Calculated properties

We ran a mean-field microkinetic model on optB88-vdW//rev-vdW-DF2 (worse than guessing on published processes) on thermal ALD of Cu on Cu(111) using Cu(dmap)2 followed by O3 (doses: 10 Pa for 2 s then 100 Pa for 10 s, with 5 s purges, dmap: 1-dimethylamino-2-propoxide) (remark: this model missed its lab check; deposition by the precursor itself is probably false at low temperatures; the growth of metal is probably false, as such processes give oxides; the precursor already loosens a ligand as it lands; the model has no sink for the precursor's carbon, so any that stays limits growth; saturation is unsure, as dense layers rebuild the surface; no growth of Cu, with solid CuO favoured; that may be false, as this functional puts deposition too far uphill) and found that its net growth per cycle (GPC) of Cu at 100 °C is 0.00 atoms/nm².